Calculated properties

[GGA-PBE] KNaI2 (R-3m), neutral K-on-Na antisite, 28-atom cell: calculated widest gap near the Fermi level = 3.882 eV, calculated gap between filled and empty levels = 3.882 eV
[r²SCAN] intermetallic TiRh3 (Pm-3m), neutral rhodium-site vacancy (V_{Rh}), 32-atom supercell: mean outward shift of the defect site's first shell of neighbours = -0.016 Å, largest shift of a host atom = 0.021 Å
[GGA-PBE] intermetallic Y2ZnCu (Fm-3m): density = 5.788 g/cm³, mean distance to the nearest neighbour = 3.057 Å, lattice constant a = 7.061 Å, mean distance from Zn to its 8 nearest neighbours = 3.057 Å, mean distance from Cu to its 8 nearest neighbours = 3.057 Å
[MACE-MPA-0 (machine-learned potential)] intermetallic Mg5Al3 (Amm2): transverse speed of sound in a polycrystal = 2.897 km/s, elastic Debye temperature = 355.8 K
[RPBE] stishovite (silica), (110) surface plane, 12.0 Å thick film: ionization energy = 7.9 eV; vs expt.: SiO2 (amorphous): ionisation energy = 9.4 eV
[r²SCAN] Ge4STe3 (Pm), neutral germanium-site vacancy (V_{Ge}) (site 3 of 4), 32-atom supercell: mean outward shift of the defect site's first shell of neighbours = 0.019 Å, largest shift of a host atom = 0.365 Å
[GGA-PBE] SnSiO4 (P21), (100) surface plane, 9.3 Å thick film: calculated smallest direct gap = 2.502 eV
[GGA-PBEsol] NiAs-type AuSn, palladium substituting for gold (Pd_{Au}), dopant: Pd, 12.5% (remark: doubtful): density of states within about 0.4 eV of the Fermi level = 0.347 states/eV per atom
[MACE-MPA-0+D3(BJ) (machine-learned potential)] Cs2Pb2BrCl5 (I4/mmm): formation energy = -1.7 eV per atom
[PET-OMat-S+D3(BJ) (machine-learned potential)] Ga2TeSe (P3m1): lowest optical phonon at the zone centre (negative if imaginary) = 19.71 cm⁻¹
[GGA-PBEsol] Hf8N5 (P-4m2), neutral N vacancy (site 1 of 4), 26-atom cell, Hf-rich: formation energy = 0.1 eV
[LDA] C15 NbCr2 (Fd-3m), neutral niobium-site vacancy (V_{Nb}), 24-atom simulation cell, Nb-rich chemical potentials (remark: doubtful: it includes the strain energy of another functional's geometry): formation energy = 4.6 eV
[r²SCAN] intermetallic Co4Ni2PtCu5 (Pmm2) (remark: doubtful: it includes the strain energy of another functional's geometry): formation energy = 0.1 eV per atom
[GGA-PBE] Cd5S3SeTe (R3m), (11-20) surface plane, 6.4 Å thick film (remark: doubtful: it includes the strain energy of another functional's geometry): surface energy = 0.3 J/m²
[GGA-PBEsol] HfTiNbN3 (hafnium titanium niobium nitride) (I4mm), (110) surface plane, 6.6 Å thick film: mean distance to the nearest neighbour = 2.092 Å, distance between the film's outermost nuclei = 4.648 Å, shortest distance between two atoms = 1.983 Å
[GGA-PBE] NbMoAl6 (P4/mmm), neutral O interstitial, 32-atom cell: largest shift of a host atom = 0.151 Å